Calculated properties

Crystal, Space group, Method, Result
V2Ru3Si, Cmmm, DFT-r2SCAN, "electrons per atom (filled shells, V 3d) 3.8; band centre from the Fermi level (filled shells, V 3d) -2.75 eV; electrons per atom (filled shells, Ru 4d) 7.4; band centre from the Fermi level (filled shells, Ru 4d) -3.55 eV; electrons per atom (filled shells, Si 3p) 2.7; band centre from the Fermi level (filled shells, Si 3p) -5.20 eV"
AgMn3(BO3)4, R32, DFT-HSE06, theoretical band gap 0.0 eV
Zr2IrSi2 (zirconium iridium silicide), No. 12, DFT-r2SCAN, states at the Fermi level 0.45 per eV per atom
MgSi(BO3)2, R-3, DFT-r2SCAN, field gradient Vzz (B) 2.92 ×10²¹ V/m²; field gradient's asymmetry (B) 0.00; quadrupole coupling size (B) 2.87 MHz; highest NQR line (B) 1.43 MHz; field gradient Vzz (O) -8.43 ×10²¹ V/m²; field gradient's asymmetry (O) 0.89
GaCrTe3 (gallium chromium telluride), No. 62, r2SCAN+rVV10, other spins edge below the valence band top 0.12 eV; other spins edge above the conduction band bottom 0.56 eV
RhSnRuO6, P42nm, DFT-r2SCAN, mean Bader charge (Rh) 1.64 e; mean Bader charge (Sn) 2.59 e; mean Bader charge (Ru) 1.98 e; mean Bader charge (O) -1.04 e
Li5NBr2, No. 71, r2SCAN shifted to the HSE06 gap, onset of direct absorption at 1 per μm 3.62 eV; theoretical onset above band gap 0.29 eV; onset of direct absorption at 10 per μm 4.15 eV; direct absorption at 589 nm 0.00 per μm; efficiency of an ideal solar cell 0.5 μm thick by direct absorption 0.9 %
Mn6GeSi, No. 38, DFT-r2SCAN, log moment slope with log volume 1.10; hydrostatic bulk modulus 96.2 GPa
lukkulaisvaaraite (Ag2Pd14Te9), -, DFT-HSE06, theoretical band gap 0.0 eV
TaSbO5, P21/m, DFT-r2SCAN, "electrons per atom (filled shells, Ta 5d) 2.3; band centre from the valence band top (filled shells, Ta 5d) -3.71 eV; electrons per atom (filled shells, Sb 5s) 0.6; band centre from the valence band top (filled shells, Sb 5s) -7.96 eV; electrons per atom (filled shells, Sb 5p) 1.1; band centre from the valence band top (filled shells, Sb 5p) -4.19 eV"
fcc Cu, -, DFT-r2SCAN, permittivity at 633 nm (ε1) -10; permittivity at 633 nm (ε2) 9.1
Y2AuSn, Amm2, DFT-r2SCAN, field gradient Vzz (Sn) -7.31 ×10²¹ V/m²; field gradient's asymmetry (Sn) 0.23
Ca5Pa3N8 (calcium protactinium nitride), No. 166, DFT-r2SCAN, site moments (Pa) 0.09 μB
TlHF3, No. 15, DFT-r2SCAN, distance to the next valence band 1.49 eV
Cs3Na(O2)4, No. 121, r2SCAN shifted to the HSE06 gap, theoretical onset above band gap 0.04 eV; onset of direct absorption at 10 per μm 7.13 eV; direct absorption at 589 nm 0.00 per μm; efficiency of an ideal solar cell 0.5 μm thick by direct absorption 7.9 %
Na2PdH2F8, No. 12, DFT-r2SCAN, mean electron mass 8.70 electron masses
CdHf2TeO8, No. 65, r2SCAN with spin–orbit coupling, r2SCAN gap with the coupling 2.75 eV
C18H15NO3, No. 2, r2SCAN+rVV10, hole mass (at 11° from a) 2.6 m_e; hole mass (at 14° from c) 6.7 m_e; hole mass (at 10° from the normal to the ac plane) 23 m_e
AgTaSe3, Cmcm, DFT-r2SCAN, "electrons per atom (filled shells, Ag 4d) 9.8; band centre from the Fermi level (filled shells, Ag 4d) -3.98 eV; electrons per atom (filled shells, Ta 5d) 3.7; electrons per atom (filled shells, Se 4p) 4.5; band centre from the Fermi level (filled shells, Se 4p) -3.62 eV"
Rb2Mg3CdF12 (rubidium magnesium cadmium fluoride), No. 166, DFT-r2SCAN, site moments (Cd) 0.31 μB
TiV4Mo5 intermetallic, No. 123, DFT-r2SCAN, interband ε2 (3 eV) 23; interband ε2 (5 eV) 15
Cu2AgAu4 intermetallic, No. 55, DFT-r2SCAN, mean Bader basin volume (Cu) 11.2 Å³; mean Bader basin volume (Ag) 16.5 Å³; mean Bader basin volume (Au) 19.3 Å³
Ba6BiP3 (barium bismuth phosphide), No. 11, r2SCAN+rVV10, elastic constant (C11) 42.5 GPa; elastic constant (C12) 18.5 GPa; elastic constant (C13) 20.1 GPa; elastic constant (C22) 50.1 GPa; elastic constant (C23) 23.2 GPa; elastic constant (C33) 48.6 GPa
La4RuSe2S, No. 10, r2SCAN+rVV10, elastic constant (C46) 3.8 GPa
Ag3VS4 (silver vanadium sulfide), No. 31, DFT-r2SCAN, shear modulus 10.6 GPa; Young's modulus 30.0 GPa; Poisson ratio 0.41; density 4.73 g/cm³; hydrostatic bulk modulus 55.6 GPa; universal anisotropy index 0.36
RbK2GdNb2O8, No. 164, DFT-r2SCAN, energy above hull 17 meV/atom; cohesive energy 5.82 eV/atom; density 4.14 g/cm³
NaMn5Br12, C2/m, r2SCAN+U+rVV10, electron mass (along b) 24 m_e; electron mass (at 3° from [101]) 32 m_e
SrLaCuS3 (strontium lanthanum copper sulfide), No. 63, DFT-r2SCAN, elastic constant (C11) 123 GPa; elastic constant (C12) 35.3 GPa; elastic constant (C13) 24.1 GPa; elastic constant (C22) 70.1 GPa; elastic constant (C23) 33.3 GPa; elastic constant (C33) 96.2 GPa
La5As2O10Br, No. 12, r2SCAN with spin–orbit coupling, valence spin splitting 0.00 meV; valence spin splitting coefficient α 0.00 eV Å; conduction spin splitting 0.00 meV; conduction spin splitting coefficient α 0.00 eV Å
K2Zn5P4 (potassium zinc phosphide), No. 63, DFT-r2SCAN, mean electron mass 0.25 electron masses
YZn2Ge2, Cmcm, DFT-r2SCAN, theoretical band gap 0.0 eV
elpasolite Cs2KLuF6, -, DFT-r2SCAN, nearest neighbours (Lu–F) 2.13 Å; nearest neighbours (K–F) 2.55 Å; nearest neighbours (Cs–F) 3.32 Å